According to DFT-r2SCAN, Ru on Nb's site in NbAl3 (I4/mmm) has a Bader charge on Ru of -2.50 e, a magnetic moment on the Ru atom of 0 μB, a defect relaxation volume of -5.6 Å3 and a nearest Ru–Al separation of 2.64 angstrom. At the DFT-r2SCAN level, ruthenium on a platinum site at a coherent twin boundary (CTB) on (111) in platinum (Fm-3m) shows a Q<sub>Bader</sub>(Ru), site nearest the fault plane of 0.59 e, a d<sub>NN</sub>(Ru), site closest to fault plane of 2.764 angstrom, a net atomic charge of Ru from Bader analysis, far from the fault of 0.60 e, a shortest interatomic distance to Ru at a site far from the fault of 2.754 angstrom and a relaxation volume far from the fault of -1.0 Å3. According to DFT-r2SCAN, Ru on Ti's site in TiSi2 (Cmcm) has a Bader charge on Ru of -0.80 e, a magnetic moment on the Ru atom of 0 μB, a defect relaxation volume of -0.1 Å3 and a nearest Ru–Si separation of 2.45 angstrom.